Simulation summary

Compound & Space group & Case & Theory & Result \\
\hline
AgMg3(CO3)4 & C2 & at 600 K & DFT-r2SCAN & lattice contribution to the thermal conductivity 2.1 W/(m·K); isotope-pure lattice thermal conductivity (LTC) 2.1 W/(m·K); lattice contribution to the thermal conductivity with 100 nm grains 1.9 W/(m·K); thermal diffusivity due to phonons 0.62 mm²/s; constant-volume heat capacity 3.38 MJ/(m³ K); C$_{v}$-weighted anharmonic phonon linewidth as % of frequency 4.7 \\
Ca$_{2}$GeB$_{2}$O$_{7}$ & #113 & free carriers (electrons) & HSE06 with spin–orbit coupling & thermoelectric power at 900 K and a carrier density of 1e+18 cm⁻³ -570 μV/K; thermoelectric power at 900 K and a carrier density of 1e+19 cm⁻³ -373 μV/K; thermoelectric power at 900 K and a carrier density of 1e+20 cm⁻³ -187 μV/K; thermoelectric power at 900 K and a carrier density of 1e+21 cm⁻³ -65 μV/K \\